Calculated properties

Calculations on BaCu (#194) with r2SCAN+rVV10, from the optical spectrum yield a Drude plasma energy ħω_p of 2.88 eV.
Calculations on SrAu2 (#191) (wavelength: 633, thickness: 10) with PBEsol, from the optical spectrum yield a Drude plasma energy ħω_p of 5.26 eV.
With r2SCAN, from the optical spectrum, we obtain for MgTi3N4 (#221) a Drude plasma energy ħω_p of 5.62 eV.
Calculations on HfCo3B2 (#191) (wavelength: 633, thickness: 10) with PBEsol, from the optical spectrum yield a Drude plasma energy ħω_p of 4.52 eV.